[r2SCAN meta-GGA] tetragonal FeIr4Ga3 (#123): mean net atomic charge of Fe from Bader analysis = 0.89 e, mean net atomic charge of Ir from Bader analysis = -0.88 e, mean net atomic charge of Ga from Bader analysis = 0.88 e
[r2SCAN meta-GGA] orthorhombic La6Mg5Sn (#65): stiffness coefficient c44 = 36.5 GPa, stiffness coefficient c55 = 36.5 GPa, stiffness coefficient c66 = 9.3 GPa
[r2SCAN + spin-orbit coupling] cubic Na6CaI8 (#225): VB spin splitting = 0.00 meV, valence-band spin-splitting coefficient α = 0.00 eV Å, SOC-induced conduction-band spin splitting = 0.00 meV, spin-splitting parameter α of the conduction band = 0.00 eV Å
[r2SCAN+rVV10] monoclinic C7H7NO4S (#14): hole mass along the a-axis = 16 m_0, effective mass of holes in the b direction = 17 m_0
[r2SCAN meta-GGA] cubic TaRu2Zn (#225): plasma energy ħω_p = 4.82 eV, root-mean-square Fermi velocity = 3.92 ×10⁵ m/s, bulk resistivity × electron mean free path = 9.02 ×10⁻¹⁶ Ω m²
[r2SCAN meta-GGA] tetragonal CaSc4Pt5 (#123): calcium electric field gradient (Vzz) = -2.25 ×10²¹ V/m², Ca-site field-gradient asymmetry parameter = 0.00, Ca NQCC (absolute value) = 2.22 MHz, maximum calcium nuclear quadrupole resonance (NQR) frequency = 0.475 MHz
[r2SCAN meta-GGA] monoclinic NaGeNbO5 (#14): m*h (7° off [101]) = 3.4 m_0, effective mass of holes in the b direction = 4.2 m_0, [10−1] hole mass = 6.0 m_0
[r2SCAN meta-GGA] Ti3Ru4Ga (Pmmm): real part of the dielectric constant at a wavelength of 633 nm = 22, absorptive part ε2 of the complex permittivity for 633 nm light = 33
[r2SCAN meta-GGA] rhombohedral Rb2YIO6 (#166): calculated direct band gap = 2.79 eV, calculated band gap including spin-orbit coupling = 2.80 eV
[r2SCAN+rVV10] tetragonal LaZrSb (#129): net spin moment = 0.22 μB/atom
[r2SCAN meta-GGA] orthorhombic SrYMg6 (#38): average Bader volume per Sr atom = 22.1 Å³, average Bader volume per Y atom = 24.2 Å³, average Bader volume per Mg atom = 28.5 Å³
[r2SCAN meta-GGA] rhombohedral CeNdN2 (#166): volume-specific absorption cross-section σ_abs/V of a small sphere in H₂O (400–700 nm) = 14 μm²/μm³, volume-specific absorption cross-section σ_abs/V of a small sphere in H₂O (700–1350 nm) = 12 μm²/μm³
[r2SCAN meta-GGA] BaRh4S8 (C2/m): Ba 5p orbital occupancy per atom = 6.0, DOS-weighted average of E − E_VBM over occupied Ba 5p states = -13.08 eV, Rh 4d orbital occupancy per atom = 7.8, DOS-weighted average of E − E_VBM over occupied Rh 4d states = -2.79 eV, S 3p orbital occupancy per atom = 4.5, DOS-weighted average of E − E_VBM over occupied S 3p states = -3.55 eV
[r2SCAN meta-GGA] trigonal Sr6NiAg (#163): net spin moment = 0.01 μB/atom
[r2SCAN+rVV10] rhombohedral Cs2RbK2CuSb2 (#166): formation enthalpy = -0.51 eV atom⁻¹
[r2SCAN meta-GGA] rhombohedral Fr2Cu3SnF12 (#166): conduction-band density-of-states effective mass = 3.5 m_0, conduction-band effective DOS at 300 K = 1.6e+20 cm^-3, energy offset of the next same-spin conduction band = 0.73 eV, energy separation to the opposite-spin conduction band minimum = 0.49 eV, hole mass = 6.3 m_0, density-of-states mass md* for holes = 4.0 m_0
[r2SCAN+rVV10] monoclinic Ca6Sb2PS (#14): V/N = 29.5 Å^3/atom
[r2SCAN+rVV10] triclinic C17H15ClO2S (#2): energy above the convex hull = 207 meV atom⁻¹, atomisation energy per atom = 5.00 eV atom⁻¹, crystallographic density Dx = 1.46 g/cm^3
[r2SCAN meta-GGA] triclinic Ba2BiIrO6 (#2): Bi NQCC (absolute value) = 25.4 MHz, maximum bismuth nuclear quadrupole resonance (NQR) frequency = 4.20 MHz
[r2SCAN+U+rVV10] NiIBr4 (C2/c): local magnetic moment on Ni = 1.52 μ_B, local magnetic moment on I = -0.23 μ_B
[HSE06 hybrid DFT] Sr3VN3 (P63/m): calculated direct band gap = 1.63 eV, calculated band gap including spin-orbit coupling = 1.14 eV
[r2SCAN meta-GGA] HfZrSi2 (Pmc21): DOS(EF) = 0.21 per eV per atom
[r2SCAN meta-GGA] hexagonal Hf3Ir2CuAl3 (#189): DOS(EF) = 0.22 per eV per atom
[r2SCAN meta-GGA] rhombohedral Pb8Cd(BO3)6 (#148): stiffness coefficient c15 = 3.0 GPa
[r2SCAN meta-GGA] monoclinic Er4Ni2InGe4 (#12): volume-specific absorption cross-section σ_abs/V of a small sphere in H₂O (400–700 nm) = 13 μm²/μm³, volume-specific absorption cross-section σ_abs/V of a small sphere in H₂O (700–1350 nm) = 4.9 μm²/μm³
[r2SCAN+rVV10] monoclinic C7H17NO2Si (#4): calculated direct band gap = 5.32 eV
[r2SCAN meta-GGA] Pd4GeSe8 (R-3m): minimum Pd–Se interatomic distance = 2.52 Å, minimum Ge–Se interatomic distance = 2.65 Å
[r2SCAN+U+rVV10 shifted to the HSE06 gap] cubic Cs2PbNiCl6 (#225): E_onset (direct absorption, α = 10/μm) = 3.60 eV, direct absorption coefficient at 589 nm = 0.00 per μm, theoretical maximum power conversion efficiency of a 0.5 μm thick solar cell from direct absorption = 1.3 %
[r2SCAN meta-GGA] hexagonal Co7B3 (#186): elastic shear modulus = 111 GPa, elastic modulus (E) = 291 GPa, Poisson's coefficient ν = 0.31, crystallographic density Dx = 8.22 g/cm^3, modulus of hydrostatic compression = 252 GPa, A^U = 0.06
[r2SCAN+rVV10] PbPtO4 (C2/m): in-plane electron effective mass = 1.1 m_0, conduction-band density-of-states effective mass = 0.93 m_0, conduction-band effective DOS at 300 K = 2.3e+19 cm^-3, gap to the next-higher conduction band = 1.78 eV, hole mass = 1.9 m_0, hole eff. mass (in-plane) = 1.9 m_0
[r2SCAN meta-GGA] rhombohedral Y2AgBiO6 (#146): Bi 6p orbital occupancy per atom = 1.1, DOS-weighted average of E − E_VBM over occupied Bi 6p states = -4.53 eV, O 2p orbital occupancy per atom = 5.0, DOS-weighted average of E − E_VBM over occupied O 2p states = -2.53 eV
[r2SCAN meta-GGA] tetragonal MgAu5Ge (#123): Ge NQCC (absolute value) = 15.5 MHz, maximum germanium nuclear quadrupole resonance (NQR) frequency = 2.58 MHz